Computed values

| Compound | Space group | Method | Result |
|---|---|---|---|
| GeSc2Te | P63/mmc | r²SCAN | mean Bader basin volume (Sc) 11.9 Å³; mean Bader basin volume (Ge) 32.4 Å³; mean Bader basin volume (Te) 37.4 Å³ |
| Ge2PdZr2 | C2/m | r²SCAN | mean Bader basin volume (Zr) 15.6 Å³; mean Bader basin volume (Pd) 19.1 Å³; mean Bader basin volume (Ge) 19.7 Å³ |
| Ca2Pd3RhSb4 | P-4m2 | r²SCAN | mean Bader basin volume (Ca) 15.2 Å³; mean Bader basin volume (Rh) 22.3 Å³; mean Bader basin volume (Pd) 22.8 Å³; mean Bader basin volume (Sb) 25.7 Å³ |
| C3OS3Sc8 | R-3m | r²SCAN | mean Bader basin volume (Sc) 11.1 Å³; mean Bader basin volume (C) 19.5 Å³; mean Bader basin volume (O) 14.2 Å³; mean Bader basin volume (S) 23.8 Å³ |
| MnSO4·H2O | C2/c | r²SCAN+U | mean Bader basin volume (Mn) 10.1 Å³; mean Bader basin volume (H) 1.7 Å³; mean Bader basin volume (S) 3.5 Å³; mean Bader basin volume (O) 15.9 Å³ |
| As2GaPd7 | I4/mmm | r²SCAN | mean Bader basin volume (Pd) 16.6 Å³; mean Bader basin volume (Ga) 12.3 Å³; mean Bader basin volume (As) 14.9 Å³ |
| VFe2Ni | P4/mmm | r²SCAN | mean Bader basin volume (V) 9.8 Å³; mean Bader basin volume (Fe) 12.0 Å³; mean Bader basin volume (Ni) 12.8 Å³ |
| In2MgY2 | P4/mbm | r²SCAN | mean Bader basin volume (Y) 19.4 Å³; mean Bader basin volume (Mg) 12.7 Å³; mean Bader basin volume (In) 41.5 Å³ |